1. intermetallic CoMn (Pm-3m): RPA@PBEsol (remark: doubtful: it includes the strain energy of another functional's geometry) E_form 0.0 eV per atom